Compound & Space group & Case & Theory & Remark & Result \\
\hline
FeO₃ & C2/m & - & r2SCAN+U+rVV10 & - & me* (DOS) 5.5 mₑ; effective DOS Nc (T = 300 K) 3.2e+20 per cm³; CB1–CB2 separation within the CBM spin channel 0.08 eV; valence-band hole effective mass 2.8 mₑ; mh* (DOS) 6.8 mₑ; VB effective density of states at 300 K 4.4e+20 per cm³ \\
NiWP₂ & P6₃/mmc & - & HSE06 with spin–orbit coupling & - & intrinsic thermopower at 300 K -2 uV/K; intrinsic thermopower at 600 K -6 uV/K; intrinsic thermopower at 900 K -8 uV/K \\
ZnNi₃Mn₂ & P4/mmm & - & r2SCAN with spin–orbit coupling & - & orbital contribution to the Mn magnetic moment with spins oriented along the c axis 0.014 μ_B; orbital magnetic moment of manganese with spins along the a axis 0.013 μ_B \\
IrRu₃La₂Ge₄ & P-4m2 & - & r²SCAN & - & main component Vzz of the EFG tensor at Ir 5.90 ×10²¹ V/m²; EFG asymmetry parameter η at the Ir site 0.00 \\
La3CuO2S3 & Pnma & O on S's site, site 4c at 0.09 0.25 0.43, in the growth that favours it most & r2SCAN with HSE06 band edges & - & ΔEf(q = 0) with the Fermi energy at the VBM 0.90 eV \\
Y₅Te₂ & C2/c & - & r2SCAN+rVV10 & - & Fermi-level DOS projected onto Y 4d orbitals (per eV per Y atom) 0.87; Fermi-level DOS projected onto Te 5s orbitals (per eV per Te atom) 0.010; Fermi-level DOS projected onto Te 5p orbitals (per eV per Te atom) 0.074 \\
Ni₂FeMgC & P4/mmm & - & r²SCAN & - & elastic constant C66 64.1 GPa \\
IrSrGe & P-6m2 & - & r²SCAN & - & main component Vzz of the EFG tensor at Ir 13.5 ×10²¹ V/m²; EFG asymmetry parameter η at the Ir site 0.00 \\
SnHfY & P4/nmm & - & r²SCAN & - & shear modulus μ 42.3 GPa; Young modulus 108 GPa; negative ratio of transverse to axial strain 0.28; K 82.1 GPa; Ranganathan–Ostoja-Starzewski anisotropy index 0.77 \\
IrKCl₂F₄ & P4₂/mcm & Ir-193 Mossbauer data & r²SCAN & - & quadrupole splitting (QS) at the Ir site 6.14 mm/s; main component Vzz of the EFG tensor at Ir 39.8 ×10²¹ V/m²; EFG asymmetry parameter η at the Ir site 0.03 \\
Al₅CuIrBa & Imm2 & - & r²SCAN & - & main component Vzz of the EFG tensor at Ir -4.02 ×10²¹ V/m²; EFG asymmetry parameter η at the Ir site 0.47 \\
In₁₂ZnCa₃ & P4/mmm & - & r²SCAN & - & E_hull 68 meV per atom \\
Ir₂Y₃Si₄ & C2/m & Ir-193 Mossbauer data & r²SCAN & - & quadrupole splitting (QS) at the Ir site 2.70 mm/s; main component Vzz of the EFG tensor at Ir 16.4 ×10²¹ V/m²; EFG asymmetry parameter η at the Ir site 0.65 \\
ABW-type AlRbSiO₄ & - & at 300 K & r²SCAN & - & phonon frequency at which cumulative κ_lat reaches 50% of the total 155 cm-1 \\
SrMg9Pt2 & I41/amd & - & r²SCAN & - & main component Vzz of the EFG tensor at Pt -5.98 ×10²¹ V/m²; EFG asymmetry parameter η at the Pt site 0.88 \\
Sb₂TeSe₂ & R3m & - & r2SCAN with spin–orbit coupling & The undoped crystal's own electrons and holes change the coefficient by 10 μV/K or more up to 10¹⁹ per cm³ at 600 K and up to 10²⁰ at 900 K, and the second set's often at heavier doping and lower temperature too. Those values hang on the gap, and on giving electrons and holes the same relaxation time. r2SCAN usually makes a gap too narrow. HSE06 gives these bands a gap of 0.32 eV & intrinsic thermopower at 300 K -17 uV/K \\
ZnIr₂Ge & P4/mmm & - & r²SCAN & - & main component Vzz of the EFG tensor at Ir -0.49 ×10²¹ V/m²; EFG asymmetry parameter η at the Ir site 0.00; unsigned quadrupole coupling constant (QCC) of Ir 9.64 MHz; highest-frequency Ir NQR line 4.82 MHz \\
V6Zn2C & P-62m & - & r²SCAN & - & E_hull 71 meV per atom \\
GaIr₃Hf₃Ge₂ & P-62m & - & r²SCAN & - & main component Vzz of the EFG tensor at Hf -5.92 ×10²¹ V/m²; EFG asymmetry parameter η at the Hf site 0.10; unsigned quadrupole coupling constant (QCC) of Hf 482 MHz; highest-frequency Hf NQR line 103 MHz; main component Vzz of the EFG tensor at Ir 6.53 ×10²¹ V/m²; EFG asymmetry parameter η at the Ir site 0.26 \\
Ta2O3(TeO3)2 & P21/c & interstitial O, in the growth that favours it most & r2SCAN with HSE06 band edges & further charges may be stable & ΔEf(q = +2) with the Fermi energy at the VBM -1.07 eV; ΔEf(q = +1) with the Fermi energy at the VBM 0.75 eV \\
fergusonite YNbO4 & C2/c & interstitial Nb, in the growth that favours it most & r2SCAN with HSE06 band edges & - & formation energy with the Fermi level at midgap 0.85 eV \\
V₂Mn₂SrO₈ & I4₁cd & - & r²SCAN & - & Néel temperature TN 70 K; mean-field ordering temperature 268 K; ΘCW -271 K; magnon energy bandwidth 27 meV; maximum magnon propagation speed 8.5 km/s; velocity of the slowest spin waves 3.8 km/s \\
wurtz-kesterite ZnLi₂GeSe₄ & - & - & r²SCAN & - & rms displacement of Li along the a axis at 298 K 0.157 Å; rms displacement u_rms of Li along [010] at T = 298 K 0.157 Å; square root of the c-axis mean-square displacement (MSD) of Li at 298 K 0.155 Å; rms displacement of Zn along the a axis at 298 K 0.125 Å; rms displacement u_rms of Zn along [010] at T = 298 K 0.124 Å; square root of the c-axis mean-square displacement (MSD) of Zn at 298 K 0.128 Å \\
GeSiON2 & P21 & - & r²SCAN & - & rms vibrational amplitude of germanium along a single axis at T = 298 K 0.057 Å; rms vibrational amplitude of silicon along a single axis at T = 298 K 0.057 Å; rms vibrational amplitude of oxygen along a single axis at T = 298 K 0.087 Å; rms vibrational amplitude of nitrogen along a single axis at T = 298 K 0.070 Å \\